DFT results

r2SCAN meta-GGA predicts that LaScIn2O6 [R-3] (-0.8% uniaxial strain along [11-20]) has a lowest optical phonon at the zone centre (negative if imaginary) of 104.2 cm⁻¹, a mean electronic relative permittivity of 3.876 and a long-wavelength refractive index (mean over directions) of 1.969.
DFT (PBEsol) predicts that WRu2Cu [P4/mmm] has a lowest optical phonon at the zone centre (negative if imaginary) of 107.5 cm⁻¹.
SevenNet-0 (machine-learned potential) predicts that TiCoIrSn [I-4m2, No. 119] (remark: doubtful: it relaxed to a cell whose proportions differ from the given one's by over 8%) has a lowest optical phonon at the zone centre (negative if imaginary) of 37.67 cm⁻¹.
HSE06 hybrid DFT gives BaSrCoNiO6 [F-43m] (remark: doubtful) a lowest optical phonon at the zone centre (negative if imaginary) of -217.4 cm⁻¹.
rVV10 predicts that YBrCl$_2$ [P1, No. 1] (remark: doubtful: it relaxed to a cell whose proportions differ from the given one's by over 8%) has a lowest optical phonon at the zone centre (negative if imaginary) of 44.36 cm⁻¹.
r2SCAN+rVV10 gives SnZr$_3$STe$_7$ [P3m1, No. 156] (-3.6% biaxial strain in (0001), no Poisson relaxation) a lowest optical phonon at the zone centre (negative if imaginary) of 15.83 cm⁻¹.
r2SCAN meta-GGA gives Pb$_3$SnO$_6$ [R-3, No. 148] (uniaxial [11-20] strain of -1%) a lowest optical phonon at the zone centre (negative if imaginary) of 53.15 cm⁻¹, a mean electronic relative permittivity of 6.424 and a long-wavelength refractive index (mean over directions) of 2.534.
DFT (PBEsol) predicts that Mg3Sr3As4P2 [P-62m] has a lowest optical phonon at the zone centre (negative if imaginary) of 41.44 cm⁻¹.
r2SCAN meta-GGA gives Cd$_2$SiO$_4$ [I-42d, No. 122] a lowest optical phonon at the zone centre (negative if imaginary) of 68.11 cm⁻¹.
DFT (PBEsol) gives Cu$_2$Al$_2$SeS$_3$ [C2, No. 5] (under uniaxial strain of +2% in the [010] direction, other dimensions fixed) a lowest optical phonon at the zone centre (negative if imaginary) of 74.51 cm⁻¹.
DFT (PBEsol) predicts that LaZnPO [R-3m, No. 166] (under uniaxial strain of -4.5% in the [11-20] direction, other dimensions fixed) has a lowest optical phonon at the zone centre (negative if imaginary) of 70.44 cm⁻¹.
PET-MAD-S 1.6+D3(BJ) (machine-learned potential) gives MgZnSi$_2$Sb$_3$P [P1, No. 1] (uniaxial [001] strain of +1.6%) a lowest optical phonon at the zone centre (negative if imaginary) of 60.93 cm⁻¹.